{"formula": "SeO2", "sg": "Ama2", "xc": "r2SCAN+rVV10", "formation energy [eV per atom]": -0.75, "measured": "SeO2 (P42/mbc): formation enthalpy -230 kJ/mol, or -0.795 eV/atom (298 K)"}
{"formula": "NaCaMgAlS4", "sg": "Pc, #7", "xc": "r2SCAN meta-GGA", "computed least direct gap [eV]": 3.96}
{"formula": "CdBe4Te5", "sg": "I-4m2", "case": "temperature: 300", "xc": "r2SCAN+rVV10", "lattice thermal conductivity along c at 300 K by the Boltzmann equation in r2SCAN [W/(m K)]": 5.24}
{"formula": "orthorhombic perovskite NdRuO3", "xc": "r2SCAN meta-GGA", "density [g/cm³]": 7.97, "energy above competing phases [meV/atom]": 49}